Simulation summary

Formula; Space group; System; Method; Remark; Heat of formation [eV per atom]
Cu₂CdGeSeS₃; P1; P1 order with 50% unlike pairs; MACE-MPA-0 (machine-learned potential); -; -0.4
Ga3B3As4Sb2; P3m1; -; DFT-HSE06; doubtful: it includes the strain energy of another functional's geometry; 0.1
ordered Ca₀.₅Sr₀.₅InCl₃; R3; -; DFT-HSE06; -; -1.9
CsGaTe2; Ama2; -; DFT-r2SCAN; -; -0.9
Al₇As₃P₄; R3m; -; DFT-PBEsol; -; -0.5
C₁₄H₁₂N₂Se₄; P1̄; -; r2SCAN+D3(BJ); -; 0.0
PtAg₅; P6̄2m; -; rev-vdW-DF2; doubtful: it includes the strain energy of another functional's geometry; 0.0
HfNb₂In; P4/mmm; -; OFR2; -; -0.1
Mn₂Au₃; I4/mmm; -; TM; doubtful: it includes the strain energy of another functional's geometry; -0.1
BaCo2Si2; I4/mmm; -; PET-OMat-S (machine-learned potential); -; -0.5
BaCaMg2Bi4; Imma; -; vdW-DF2; doubtful: it includes the strain energy of another functional's geometry; -0.6
Hg5S4Te; I-4; -; DFT (LDA); -; -0.2